{"compound": "La3Zn11", "space_group": "Immm, #71", "method": "DFT-PBE", "mass density [g/cm3]": 6.81, "energy relative to the most stable decomposition products [meV per atom]": 6, "cohesive energy [eV/atom]": 2.11, "DOS(EF) [per eV per atom]": 0.57}
{"compound": "Li3Ni2SbO6", "space_group": "C2/m, #12", "method": "DFT (r2SCAN)", "mass density [g/cm3]": 5.29, "cohesive energy [eV/atom]": 4.56}